crystal, space group, theory, bulk modulus [GPa]
SnSi3, P3m1, MACE-MPA-0 (machine-learned potential), 70
BaTeS2, P-421m, SevenNet-0 (machine-learned potential), 26